Calculated properties

At the PBEsol level, TaSi4C5 in P3m1 (remark: doubtful: it includes the strain energy of another functional's geometry) shows a formation energy of -0.08 eV atom⁻¹.
At the PBE+U level, SbCrF7 in P21/m shows a formation energy of -2.61 eV atom⁻¹.